At the DFT (r2SCAN) level, an indium-for-hafnium substitution (In$_{\mathrm{Hf}}$) in monoclinic hafnium oxide (defect charge of -1) shows an In off-centering distance d$_{off}$ of 0.05 Å.
At the r²SCAN+rVV10 on rev-vdW-DF2 geometries level, an ordered monolayer of the phosphonic acid C11H25O4P (R-PO(OH)2 → RPO3H* + H*, R = 11-hydroxyundecyl, H* on a surface anion) on bare (101) surface of anatase TiO$_2$ (2.58 × 10¹⁴ molecules/cm², 1 per cell) (remark: this kind of calculation missed its lab check; such changes were mostly too negative) shows a change in work function after coating, taken as the vacuum-level step with band bending neglected of -0.76 eV.
According to r²SCAN + a Boltzmann size-effect model, AlB2-type scandium diboride in P6/mmm, No. 191 (single-crystalline, (11$\bar{2}$0) top surface, in-plane current with I ⟂ [0001], specularity parameter p = 0 at all surfaces) (remark: not checked against measurements; its bulk resistivity comes from a calculation that missed its lab check) has a resistivity of a 5 nm wide square wire at 295 K of 26.2 micro-ohm cm, a resistivity of a 10 nm wide square wire at 295 K of 17.3 micro-ohm cm and a resistivity of a 20 nm wide square wire at 295 K of 12.6 micro-ohm cm.
According to r²SCAN on HSE06 geometries, B on Si's site next to Ga on Si's site in α-quartz SiO2 in P3221 (charge -1, spin 1/2, about C1 symmetry, nucleus: B with 4 O at 1.43 to 1.53 Å, part of the defect, 1.53 Å from the atom with the most spin) (remark: in a test radical the isotropic part was over 25% off the all-electron value) has an isotropic hyperfine parameter a for ¹¹B of -18.9 MHz and a ¹¹B anisotropic hyperfine constant b (A∥ = a + 2b) of 2.80 MHz.